Simulation summary

| formula | space group | case | functional | remark | result |
|---|---|---|---|---|---|
| a-InGaZnO (In:Ga:Zn = 2:1:3) | - | O vacancy (charge +1; the missing O was bonded to 1 In, 1 Ga and 1 Zn; nearest metals Ga at 2.0 Å, Zn at 2.2 Å, In at 2.3 Å, In at 2.9 Å and Zn at 3.2 Å) | HSE06 on r²SCAN geometries | not checked against measurements; a learned potential made the glass; this form is never the stable one in HSE06 | standard deviation of the complete electron paramagnetic resonance line shape from hyperfine coupling to indium, gallium and hydrogen nuclei 66.7 mT; rms EPR linewidth ΔB_rms (whole pattern, In, Ga and H hyperfine structure, top-contributing nucleus left out) 25.1 mT; spin delocalization (participation ratio, fraction of the ~160-atom cell) 0.043 |
| a-InGaZnO (In:Ga:Zn = 2:3:1) | - | Ga atom (bonded to 4 O; to 5 O without the defect; 3.26 Å from the defect) at interstitial H (charge +1; as a hydroxyl; nearest metals Ga at 2.6 Å, Zn at 2.6 Å, Ga at 2.6 Å, Ga at 2.9 Å and Ga at 3.3 Å) | r2SCAN meta-GGA | such values missed their lab check; a learned potential made the glass | ⁷¹Ga quadrupole coupling C_Q (eQV_zz/h) 17.0 MHz; EFG asymmetry parameter η 0.47 |
| a-InGaZnO (In:Ga:Zn = 1:3:2) | - | O atom (bonded to 2 In and 1 Ga; 2.72 Å from the defect) at interstitial H (charge +1; as a hydroxyl; nearest metals Ga at 2.5 Å, In at 2.6 Å, Zn at 2.7 Å, Ga at 2.9 Å and Ga at 3.3 Å) | LAK on r²SCAN geometries | such values missed their lab check; a learned potential made the glass | ¹⁷O QCC (C_Q) 5.06 MHz |
| bare Ru(0001) | - | reaction Ru(dmbd)(CO)3 → Ru(dmbd)(CO)2* + CO* (Ru(dmbd)(CO)3 = tricarbonyl(2,3-dimethylbutadiene)ruthenium) at a full inhibitor layer of butanal (bound by butanal → C4H7O* + ½ H2; 3.8 per nm²), less one molecule per cell,, 1.57 nm² cell | optB88-vdW//r²SCAN+rVV10 | not checked against measurements; a higher saddle may lie on the way; an unconfirmed saddle; the inhibitors move aside, over an unknown barrier | energy of the transition state with respect to the separated reactants -2.37 eV |
| organosilicate glass (SiCOH) with two methyl groups to three Si (modelled as Si27C18O45H54) | - | one H2 molecule, at one cell's bottleneck, in a ring of 13 Si and 13 O atoms, centred 1.39 Å from the nearest atom of the undisturbed glass, closest contact H to H 2.20 Å | r²SCAN on r²SCAN+rVV10 geometries | not checked against measurements; the glass is a bond-switching model | activation energy of permeability (peak of the lowest-barrier path across the glass, gas-phase reference) 0.25 eV; energy barrier for diffusion along the easiest path through the glass (highest point minus lowest-energy site) 0.32 eV |
| SiH2N(CH3)2 on the Si-terminated IrSi(011) surface (axes b < a < c) | - | - | rev-vdW-DF2 | this method missed its lab check; some starts fell apart, so it may be short-lived | ΔE_f [CH4(g)/NH3(g)/SiH4(g)/H2(g) reference] -1.03 eV |
| OH-terminated α-cristobalite SiO2(101), 4.9 single SiOH/nm² | - | reaction Hf-O-H* + GaMe3 → Hf-O-GaMe2* + CH4 (next cycle's ligand exchange; following O-H* + HfCl4 → O-HfCl3* + HCl and then O-HfCl3* + H2O → O-HfCl2(OH)* + HCl and then O-HfCl2(OH)* + H2O → O-HfCl(OH)2* + HCl and then O-HfCl(OH)2* + H2O → O-Hf(OH)3* + HCl; the grafted Hf is bonded to one O and one OH of the surface), 1.63 nm² supercell | transition-state theory on RPBE//r²SCAN+rVV10 | r2SCAN+rVV10 missed its lab check on barriers | decadic logarithm of the rate per available site in 1/s, from the gas phase over the barrier, at 1 Torr and 100 °C -12.1; decadic logarithm of the rate per available site in 1/s, from the gas phase over the barrier, at 1 Torr and 200 °C -9.7; decadic logarithm of the rate per available site in 1/s, from the gas phase over the barrier, at 1 Torr and 300 °C -8.1; decadic logarithm of the rate per available site in 1/s, from the gas phase over the barrier, at 1 Torr and 400 °C -6.9 |
| CH3CH(CH3)CH(CH3)CH3* on mixed Ru/Si-terminated RuSi(110) (CsCl structure) | - | - | r²SCAN+rVV10//rev-vdW-DF2 | the same calculation in rev-vdW-DF2 missed its lab check on binding energies | harmonic free energy of adsorption at 10 Pa and 200 °C 0.49 eV; harmonic free energy of adsorption at 10 Pa and 300 °C 0.74 eV; harmonic free energy of adsorption at 10 Pa and 400 °C 0.98 eV |
| CH3NCH2 adsorbed on HfN(100) exposing both Hf and N atoms | - | - | r²SCAN+rVV10//rev-vdW-DF2 | the same calculation in rev-vdW-DF2 missed its lab check; the program warned about an electronic state | adsorption energy ΔE_ads (exothermic negative) -2.43 eV; energy of formation from CH4(g), NH3(g) and H2(g) 1.06 eV |
| SiGe (F-43m) with In on 0.926% of the Si sites (2.2×10²⁰ cm⁻³) | - | ordered alloy, periodic array of neutral dopants, at the undoped r2SCAN lattice, no spin-orbit coupling | TASK on r²SCAN geometries | not checked against measurements | doped-to-undoped band velocity ratio at the Fermi surface, corrected for supercell band folding 0.95; spectral weight of the unfolded band at the Fermi surface 84 %; In contribution to the band at the Fermi level 3.2 %; projected weight of the undoped band on the atom to be replaced, at the Fermi surface 0.4 % |
| B2 ZnAu | Pm-3m, #221 | r²SCAN geometry | PBEsol + Boltzmann transport with a constant relaxation time | the same calculation in r2SCAN missed its lab check on Hall coefficients for a constant mean free path; the lattice has imaginary phonons at 295 K in one or more functionals | ordinary R_H at 295 K (low-field limit, negative if electron-like) 0.153 ×10⁻¹⁰ m³/C |
| underdense amorphous InGaZnO4 of density 5.53 g/cm³ | - | O atom (bonded to 1 In, 1 Ga and 1 Zn at 1.84 to 2.06 Å), defect-free, melt-quenched sample 5 | r²SCAN with semicore states | such values missed their lab check; a learned potential made the glass | ¹⁷O QCC (C_Q) 4.96 MHz |
| β-Si3N4 (0001) facet functionalized with NH2 at 6.0/nm² and NH at 6.0/nm² | - | O atom (in C9H21O3Ti; bonded to C and Ti; one of 3 alike) of the adsorbed product of the step N-H* + Ti(OiPr)4 → N-Ti(OiPr)3* + iPrOH, at a coverage of 0.67/nm² | PBEsol ΔSCF on r²SCAN+rVV10 geometries | its lab check passed, but had no case like this; the product may have lower forms | O 1s core-level binding energy (CLBE, from the surface's pre-adsorption vacuum level, aligned to one measured peak) 535.51 eV |
| bare (100)-oriented silicon surface with asymmetric dimers in a primitive (2×2) pattern | - | C atom (bonded to O and 2 C, and to Si of the surface) of intact adsorbed acetylacetone (enol), at a coverage of 0.85/nm² | HSE06 ΔSCF on r²SCAN+rVV10 geometries | not checked against measurements; at best metastable, as a reacted form is lower | ΔBE(C 1s) vs. C bound to O and 2 C in Hacac(g), with bonds of 1.31, 1.38 and 1.49 Å to heavy atoms -2.33 eV |
| gas-phase dissociative electron attachment e⁻ + Pt(MeCp)Me → PtMe + MeCp⁻ | - | - | PBE0-D3(BJ)//ωB97X-D3(BJ) | not checked against measurements; a ground state's spin is unsure | 0 K thermochemical threshold energy 0.86 eV |
| Al5Ni2Zr | I4/mmm, #139 | - | r²SCAN + Boltzmann transport | this method missed its lab check | EMFP at 295 K, ∥ a (ρλ product / phonon-limited resistivity) 12.2 nm; phonon-limited electron mean free path at 295 K along the c axis, calculated as ρλ divided by the phonon-limited resistivity 13.5 nm; current-weighted electron MFP along a at 295 K 14.0 nm; current-weighted electron mean free path along the c axis at 295 K 14.5 nm |
| Si at the Σ5 [001] symmetric tilt grain boundary with (310) boundary plane in fcc Al | - | substitutional at Al site, 3.96 solute atoms/nm² | LAK + Landauer transport | the same calculation in r2SCAN missed its lab check on pure metals' clean boundaries; may not be converged | solute-induced increase in specific grain boundary resistance 0.029 fΩ m²; RA 0.379 fΩ m²; mean reflection coefficient for electrons 34.8 %; Landauer conductance per unit cross-sectional area 0.9192 ×10¹⁵ S/m² |
| OH-terminated amorphous HfO2 (6.7 OH nm⁻²) | - | surface Hf atom (bonded to 6 O, and to O of the adsorbate; 3.3 Å below the adsorbate-free surface's top heavy atom) beside intact adsorbed CF3COOH, at a coverage of 0.84/nm² | r²SCAN ΔSCF on r²SCAN+rVV10 geometries | its lab check passed, but had no case like this; one small patch, and a learned potential made the glass; its calibration, in a metal, may not carry over; at best metastable, as a reacted form is lower; a bond of the surface opens; less sure for a transition metal in a compound | Hf 4f7/2 core-level binding energy (CLBE, from the surface's pre-adsorption vacuum level, aligned to one measured peak) 20.69 eV |
| t-phase HfO2 (space group P42/nmc) with 6.25 cation% Ti | - | epitaxial constraint: polar phase (111), biaxial strain 0%, orientation of lowest energy for this phase, 1 SQS, Hf30Ti2O64 | r2SCAN meta-GGA | the same calculation in r2SCAN+rVV10 missed its lab check | relative energy with respect to the ferroelectric Pca2_1 film 53.4 meV per formula unit |
| AlN, layered hexagonal, buckling suppressed by constraint, In dopant on 16.7% of cation sites | - | +3% biaxial strain relative to the wurtzite phase's (0001) plane, one Al40In8N48 SQS cell | DFT (PBEsol) | not checked against measurements | relative energy (wurtzite film = 0) 273.3 meV per formula unit |
| splitting of surface-bound SiHOCH(CH2N(CH3)2)(CH3) into surface-bound SiOCH(CH2N(CH3)2)(CH3) and one hydrogen adatom on the (111) face of nickel | - | - | RPBE//rev-vdW-DF2 | not checked against measurements | reaction energy E_rxn, non-interacting separate adsorbates -0.36 eV |
| gaseous Ga(PH3)⁺ | - | singlet, cation of: (phosphine)gallium | ωB97X-D3(BJ) | - | Ga-P internuclear distance 2.792 Å |
| AlN(10-10) fully covered with Al–NH2 and N–H groups (one adsorbate per top-layer Al or N) | - | gain peak (mostly the N-C stretch of CH3 bonded to N) in the infrared difference spectrum (after less before, reacting groups only, field normal to the surface, 20 cm-1 line width) of the step N-H* + Hf(NEtMe)4 → N-Hf(NEtMe)3* + HNEtMe, 0.9 nm² surface cell | r²SCAN+rVV10 | not checked against measurements; noisy force constants; the product may have lower forms | per-cell gain in infrared absorption intensity, given as that of one equally tall line 4.9 km/mol |
| GaN, layered hexagonal, buckling suppressed by constraint, Nd dopant on 16.7% of cation sites | - | no applied stress, one SQS realization with cell contents Ga40Nd8N48 | HSE06 on r²SCAN+rVV10 geometries | not checked against measurements; 4f levels left out | ΔE_VBM with respect to the wurtzite phase (aligned at anion sites) 0.39 eV; ΔE_c relative to wurtzite (anion-aligned) -0.18 eV |